formula  system  theory  remark  E_form,min + E_mig (long-range), charge +1 [eV]
interstitial H in amorphous In-Zn-O with an In/Zn atomic ratio of 1/2  156-atom sample no. 6, Fermi level at the conduction band minimum, against ½H2  HSE06  a learned potential made the glass; the activation energy is too high, to judge by measurements  0.08